Computed values

tetragonal palladium lead arsenide (Pd5PbAs) [P4/mmm] / HSE06 / electronic density of states near the Fermi level (within about 0.2 eV): 0.296 states/eV per atom
rhombohedral gold bismuth selenide (Au2BiSe) [R-3m] / r2SCAN / electronic density of states near the Fermi level (within about 0.2 eV): 0.416 states/eV per atom / Fermi-surface average of vF: 7.923 10⁵ m/s
rhombohedral As1 Ga2 In2 N3 [R3m] / PBEsol / electronic density of states near the Fermi level (within about 0.2 eV): 0.094 states/eV per atom
Nb5Se4 [I4/m] / LDA / electronic density of states near the Fermi level (within about 0.2 eV): 0.573 states/eV per atom
tetragonal Fe2AgMg3 intermetallic [P4/mmm] / PBEsol / electronic density of states near the Fermi level (within about 0.2 eV): 0.627 states/eV per atom / spin polarisation in the vicinity of the Fermi level: -50.21 % / Voigt–Reuss–Hill shear modulus: 45.41 GPa / Young's modulus (Voigt–Reuss–Hill average): 115.1 GPa / stiffness matrix element C11: 170.2 GPa / stiffness matrix element C12: 14.87 GPa
monoclinic molybdenum chromium carbide (Mo2Cr3C2) [C2/m], +2.4% uniaxial strain along [100], other dimensions held / HSE06 (remark: doubtful: the average over energy may be far from the value at the Fermi level itself, and can even change the other way) / electronic density of states near the Fermi level (within about 0.2 eV): 0.419 states/eV per atom
tetragonal zirconium silver germanide (ZrAgGe) [P4/nmm] / N12 / electronic density of states near the Fermi level (within about 0.2 eV): 0.381 states/eV per atom
hexagonal tungsten titanium telluride (W2TiTe6) [P-6m2] / LDA / electronic density of states near the Fermi level (within about 0.2 eV): 0.266 states/eV per atom
Au3InSn2 [P6/mmm] / WC / electronic density of states near the Fermi level (within about 0.2 eV): 0.451 states/eV per atom
TaSe2 [R-3m] / LDA / electronic density of states near the Fermi level (within about 0.2 eV): 0.564 states/eV per atom / Fermi-surface average of vF: 4.803 10⁵ m/s
rhombohedral Ta2Mo5 intermetallic [R-3m] / r2SCAN / electronic density of states near the Fermi level (within about 0.2 eV): 0.436 states/eV per atom
orthorhombic Hf4IrZn3 intermetallic [Pmmm] / HSE06 / electronic density of states near the Fermi level (within about 0.2 eV): 0.423 states/eV per atom / Voigt–Reuss–Hill shear modulus: 54.79 GPa / Young's modulus (Voigt–Reuss–Hill average): 144.9 GPa / ν_VRH: 0.322 / polycrystalline longitudinal sound velocity: 4.037 km/s / S-wave velocity of the polycrystalline material: 2.067 km/s
tetragonal samarium lutetium silicide (SmLuSi) [I4/mmm], on the lattice of SmScSi / r2SCAN / electronic density of states near the Fermi level (within about 0.2 eV): 1.530 states/eV per atom / spin polarisation in the vicinity of the Fermi level: 84.34 % / maximum local spin moment: 5.381 Bohr magnetons
rhombohedral tantalum vanadium carbide (TaV2C2) [R-3m], -0.8% biaxial strain in the (11-20) plane / PBEsol / electronic density of states near the Fermi level (within about 0.2 eV): 0.512 states/eV per atom / elastic strain energy: 2.705 meV per atom / mean biaxial stress (tension positive): -4.501 GPa
tetragonal IrPtNi3Al5 intermetallic [P4mm], +1.2% biaxial strain in the (001) plane / PBEsol / electronic density of states near the Fermi level (within about 0.2 eV): 0.348 states/eV per atom / elastic strain energy: 1.827 meV per atom / mean biaxial stress (tension positive): 2.199 GPa
Ba2AsVN4 [P4mm], on the lattice of Ba2SbVN4 / PBEsol / electronic density of states near the Fermi level (within about 0.2 eV): 0.170 states/eV per atom
orthorhombic zirconium aluminum chromium oxide (Zr6AlCrO2) [Amm2], at 2 GPa / HSE06 / electronic density of states near the Fermi level (within about 0.2 eV): 0.507 states/eV per atom
LaPdSi2 [Cmcm] / PBEsol / electronic density of states near the Fermi level (within about 0.2 eV): 0.410 states/eV per atom / Voigt–Reuss–Hill shear modulus: 56.49 GPa / Young's modulus (Voigt–Reuss–Hill average): 145.9 GPa / ν_VRH: 0.291 / polycrystalline longitudinal sound velocity: 5.413 km/s / S-wave velocity of the polycrystalline material: 2.939 km/s
rhombohedral Pd3Al2Sn3 intermetallic [R-3m], on the lattice of Pd3In2Sn3 / r2SCAN / electronic density of states near the Fermi level (within about 0.2 eV): 0.362 states/eV per atom
SnTiS3Te [P3m1] / HSE06 / electronic density of states near the Fermi level (within about 0.2 eV): 0.207 states/eV per atom
nickeline (NiAs) [P6_3/mmc], +3% biaxial strain in the (10-10) plane, other dimensions held / LDA / electronic density of states near the Fermi level (within about 0.2 eV): 0.617 states/eV per atom / Fermi-surface average of vF: 5.175 10⁵ m/s / elastic strain energy: 25.85 meV per atom / mean biaxial stress (tension positive): 9.446 GPa
monoclinic Be1 P1 Pb1 Sb1 [Cc], on the lattice of BeSnPSb / PBEsol / electronic density of states near the Fermi level (within about 0.2 eV): 0.117 states/eV per atom / Voigt–Reuss–Hill shear modulus: 30.01 GPa / Young's modulus (Voigt–Reuss–Hill average): 78.43 GPa / ν_VRH: 0.307 / polycrystalline longitudinal sound velocity: 4.033 km/s / S-wave velocity of the polycrystalline material: 2.130 km/s
rhombohedral niobium molybdenum nitride (NbMoN2) [R-3m], at 9 GPa / optB88-vdW / electronic density of states near the Fermi level (within about 0.2 eV): 0.675 states/eV per atom / Fermi-surface average of vF: 5.177 10⁵ m/s
rock-salt InP, +2.4% uniaxial strain along [110] / r2SCAN+D3(BJ) / electronic density of states near the Fermi level (within about 0.2 eV): 0.494 states/eV per atom / Fermi-surface average of vF: 6.989 10⁵ m/s / uniaxial stress σ (positive in tension): 2.636 GPa
Sn2Te3 [R-3m] / LDA / electronic density of states near the Fermi level (within about 0.2 eV): 0.505 states/eV per atom
Mn2PdNiSb2 [R3m], +2% biaxial strain in the (0001) plane, other dimensions held / LDA / electronic density of states near the Fermi level (within about 0.2 eV): 0.285 states/eV per atom / spin polarisation in the vicinity of the Fermi level: 75.19 % / maximum local spin moment: 3.959 Bohr magnetons
1T-NbSe2 [P-3m1], -1.2% uniaxial strain along [1-100] / rVV10 / electronic density of states near the Fermi level (within about 0.2 eV): 0.625 states/eV per atom / Fermi-surface average of vF: 4.433 10⁵ m/s / elastic strain energy: 1.044 meV per atom / uniaxial stress σ (positive in tension): -1.335 GPa
cubic TiMn4In intermetallic [F-43m] / AM05+SOC (remark: doubtful) / electronic density of states near the Fermi level (within about 0.2 eV): 1.515 states/eV per atom / maximum local spin moment: 2.487 Bohr magnetons / maximum magnitude of the site-projected orbital moment: 0.022 Bohr magnetons
monoclinic Ca3RhCu intermetallic [P2_1/m], -0.8% biaxial strain in the (100) plane / r2SCAN (remark: doubtful) / electronic density of states near the Fermi level (within about 0.2 eV): 0.356 states/eV per atom
CoNi2CuSn4 [P3m1], +1.12% shear strain between [0001] and [11-20] / r2SCAN / electronic density of states near the Fermi level (within about 0.2 eV): 0.555 states/eV per atom / elastic strain energy: 0.500 meV per atom / shear stress component: 0.827 GPa
tetragonal Al5 S4 Si1 [I4/m], at 4 GPa / PBEsol / electronic density of states near the Fermi level (within about 0.2 eV): 0.257 states/eV per atom
Pd2Te [P63/mmc] / r2SCAN / electronic density of states near the Fermi level (within about 0.2 eV): 0.592 states/eV per atom